Calculations on the reaction [CH3O]* + Mo(cht)(CO)3 → [CH3O]Mo(cht)(CO)2* + CO (Mo(cht)(CO)3 = tricarbonyl(cycloheptatriene)molybdenum) at a full inhibitor layer of trimethoxy(propyl)silane (bound by Si(nPr)(OMe)3 → SiC5H13O2* + CH3O*; 1.7 per nm²), less one molecule per cell, on bare TiN(100) (1.78 nm² cell, gas at 10 Pa) with transition-state theory on optB88-vdW//r2SCAN+rVV10 (remark: not checked against measurements; a spectator ligand has slipped on or left its metal; an unconfirmed saddle; with estimated vibrations) yield an activation energy for reaction out of the adsorbed state from the Arrhenius equation at 250 °C of 1.22 eV, a log10 of the first-order rate constant for reaction of the adsorbed species, in s⁻¹, at 250 °C of 1.4, a log10(k_−1/s⁻¹) for the reverse step at 250 °C of 10.8 and a log10 of the probability of reaction per gas-surface collision at 250 °C of -5.4.

Calculations on the reaction O-[C3H9Si]* + LaCp3 → O-La(C5H5)2* + [C3H9Si]C5H5 (LaCp3 = tris(cyclopentadienyl)lanthanum) at a full inhibitor layer of (dimethylamino)trimethylsilane (bound by SiMe3(NMe2) + H* → SiC3H9* + C2H7N; 2.8 per nm²), less one molecule per cell, on a-SiO2 (4.1 OH/nm²) (surface cell area 1.45 nm²) with rev-vdW-DF2//r2SCAN+rVV10 (remark: not checked against measurements; one patch of a glass that a learned potential made; the slab has a lower form) yield a transition-state level, with the zero of energy at the separated reactants of 2.26 eV, a barrier height measured from the adsorbed state of 3.09 eV, a reaction energy with the products still adsorbed, referenced to the separated reactants of 0.88 eV and a net reaction energy with reactants and products at infinite separation of 0.58 eV.

Calculations on the reaction MoOF4 → MoF4* + O* on bare cubic TaN(100), distorted (1.54 nm² cell, gas at 10 Pa) with transition-state theory on r2SCAN+rVV10 (remark: this method missed its lab check on sticking probabilities; a lower path may exist; a structure isn't fully relaxed; its electronic state is in doubt; other bonds change too; the ideal slab's distortion is peculiar to this cell) yield a log10(k_−1/s⁻¹) for the reverse step at 250 °C of -7.4.

Calculations on the reaction N-H* + Hf(NMe2)4 → N-Hf(NMe2)3* + HNMe2 (Hf(NMe2)4 = tetrakis(dimethylamido)hafnium) on monoclinic HfO2(001) (aminated, bridging NH2: 3.8 nm⁻², bridging OH: 3.8 nm⁻²) (surface cell area 1.06 nm², p = 10 Pa) with transition-state theory on rev-vdW-DF2//r2SCAN+rVV10 (remark: this method missed its lab check on sticking probabilities; crowded by its periodic images; the slab has a lower form; with estimated vibrations) yield a log10 of the first-order rate constant for reaction of the adsorbed species, in s⁻¹, at 250 °C of 9.4.

With rev-vdW-DF2//r2SCAN+rVV10, we obtain for the reaction MoCl5 → MoCl4* + Cl* at a full inhibitor layer of butyltrihydroxysilane (bound by Si(nBu)(OH)3 → SiC4H11O3* + ½ H2; 5.2 per nm²) on clean Mo(110) (surface cell area 1.54 nm²) (remark: not checked against measurements; includes a rearrangement of the surface; other bonds change too; the inhibitors move aside, over an unknown barrier; the reference layer relaxed to a lower form) a reaction energy with the products still adsorbed, referenced to the separated reactants of 0.63 eV.

Calculations on RuO4 adsorbed on a full inhibitor layer of diethyl sulfide (bound by Et2S → C2H5S* + C2H5*; 2.5 per nm²), less one molecule per cell, on clean Ru(0001) (surface cell area 1.57 nm²) with r2SCAN+rVV10 (remark: not checked against measurements; a structure isn't fully relaxed) yield a molecular adsorption energy (negative if bound) of -4.64 eV.

With transition-state theory on rev-vdW-DF2//r2SCAN+rVV10 (no better than guessing on published processes), we obtain for the initial uptake of HfCl4 with no inhibitor on Si0.5Ge0.5(100), with OH on each dimer's Si and H on its Ge, on alternate sides of the row versus amorphous SiO2 with 4.1 OH per nm² (precursor pressure at the surface 10 Pa) (remark: this method missed its lab check on sticking probabilities; first steps on ideal surfaces, not a film's selectivity; one patch of a glass that a learned potential made; the slab has a lower form; this approach missed its lab check on selectivity) a log10 relative uptake rate of the hydroxylated SiGe surface with respect to SiO2 at 150 °C of 0.0, a log10 relative uptake rate of the hydroxylated SiGe surface with respect to SiO2 at 250 °C of -0.1 and a log10 relative uptake rate of the hydroxylated SiGe surface with respect to SiO2 at 350 °C of 0.0.

Calculations on the reaction Hf(NMe2)4 → Hf(NMe2)3* + NMe2* (Hf(NMe2)4 = tetrakis(dimethylamido)hafnium) at a full inhibitor layer of 1,3-diisopropylimidazol-2-ylidene (bound by IiPr → IiPr*; 1.3 per nm²) on clean Cu(111) (surface cell area 1.48 nm²) with r2SCAN+rVV10 (remark: an unconfirmed saddle; the inhibitors move aside, over an unknown barrier) yield a d_TS(Hf–N), reacting atoms of 4.49 angstrom, a d_TS(Hf–Cu), reacting atoms of 2.95 angstrom and a d_TS(N–Cu), reacting atoms of 1.91 angstrom.

Calculations on H2O adsorbed on a full inhibitor layer of isopropanol (bound by iPrOH → C3H7O* + ½ H2; 4.0 per nm²) on clean W(110) (surface cell area 1.48 nm², p = 10 Pa) with transition-state theory on r2SCAN+rVV10 (remark: this method missed its lab check on layers' densities and losses; includes a rearrangement of the surface) yield a log10 of the equilibrium fractional coverage of the molecular (non-dissociated) precursor state at 250 °C, ignoring its reactions of -7.4.

Calculations on the reaction Ru(EtCp)2 → C14H17Ru* + H* (by C-H scission; Ru(EtCp)2 = bis(ethylcyclopentadienyl)ruthenium) at a full inhibitor layer of (dimethylamino)trimethylsilane (bound by SiMe3(NMe2) + H* → SiC3H9* + C2H7N; 2.5 per nm²) on disordered RuO2/Ru(0001) with 3.8 OH nm⁻², a stand-in for ruthenium's native oxide (surface cell area 1.57 nm², p = 10 Pa) with transition-state theory on r2SCAN+rVV10 (remark: not checked against measurements; a product has no bond to the surface, and might desorb; from a constrained structure, not a true saddle; one patch of a glass that a learned potential made; the product can fall back, so it assumes a further step that takes 1 s; with estimated vibrations) yield a common logarithm of the net per-site reaction rate in s⁻¹ at 150 °C, competition from other reactions ignored of -30.1, a common logarithm of the net per-site reaction rate in s⁻¹ at 250 °C, competition from other reactions ignored of -27.1 and a common logarithm of the net per-site reaction rate in s⁻¹ at 350 °C, competition from other reactions ignored of -25.1.

With optB88-vdW//r2SCAN+rVV10, we obtain for the reaction Hf(NMe2)4 → Hf(NMe2)3* + NMe2* (Hf(NMe2)4 = tetrakis(dimethylamido)hafnium) at a full inhibitor layer of aniline (bound by aniline + OH* → C6H6N* + H2O; 4.9 per nm²), less one molecule per cell, on ZnO(0001) (wurtzite, hydroxylated, bridging OH 5.6/nm²) (surface cell area 1.44 nm²) (remark: not checked against measurements; from a constrained structure, not a true saddle; the polar slab has an unscreened field) a transition-state level, with the zero of energy at the separated reactants of 3.17 eV, a barrier height measured from the adsorbed state of 4.09 eV and a transition-state energy difference between the inhibited and uninhibited surfaces (inhibited − uninhibited, each at its best site) of 6.06 eV.

With optB88-vdW//r2SCAN+rVV10, we obtain for the reaction Ru(dmbd)(CO)2* + H2 → RuH(dmbd)(CO)2* + H* (with that H on an atom that held the fragment) on amorphous MoO3 with 4.1 OH per nm² (a model of molybdenum's native oxide), carrying the product of Ru(dmbd)(CO)3 → Ru(dmbd)(CO)2* + CO (surface cell area 1.46 nm²) (remark: not checked against measurements; a structure isn't fully relaxed; its electronic state is in doubt; one patch of a glass that a learned potential made; the precursor's own reaction is doubtful; the reference surface relaxed to a lower form) a reaction energy with the products still adsorbed, referenced to the separated reactants of -0.63 eV.

With r2SCAN+rVV10, we obtain for the reaction N-H* + HfCp(NMe2)3 → N-Hf(C5H5)(NMe2)2* + HNMe2 (HfCp(NMe2)3 = (cyclopentadienyl)tris(dimethylamido)hafnium) on Si-H/NH-terminated β-Si3N4(0001) (6.0 and 6.0 nm⁻², respectively) (surface cell area 1.50 nm²) (remark: this method missed its lab check on barriers) a barrier height measured from the adsorbed state of 1.51 eV and a transition-state level, with the zero of energy at the separated reactants of 0.74 eV.